First-principles data

Formula, Space group, Case, Theory, Remark, Result
hexagonal Pd2Si (dipalladium silicide), No. 189, "Pd vacancy hopping, diffusion of a constituent element", RPBE on r²SCAN geometries, not checked against measurements; activation energies built on it missed their lab check, E_m (3D) 0.80 eV
an O vacancy with 2 N in place of 2 O beside it near the interface of amorphous HfO2 on amorphous In2O3, -, 1.3 Å into the amorphous In2O3 from interface 1, HISS, one site in one model; the defect moves or rebonds away from this site; an unsure charge correction; the same calculation in HSE06 missed its lab check, +6/+5 CTL referenced to the VBM of amorphous In2O3 1.95 eV